When GaV3C (space group Pm-3m) (at the lattice parameters of Ti3GaC) is calculated with DFT (r2SCAN), the incompressibility is 85 GPa.
We ran AM05 on Co4N (space group Pm-3m) (under biaxial strain of +1.5% in the (001) plane) and found that its average volume per atom is 10 A^3/atom.
We ran TASK on Al4InAs4Sb (space group I-4m2) and found that its hole conductivity effective mass (directional harmonic mean) is 0.268 mₑ.
We ran DFT (r2SCAN) on GaAlAu2SSe3 (space group P1) and found that its calculated smallest valence-to-conduction band gap at the same k-point is 2.014 eV.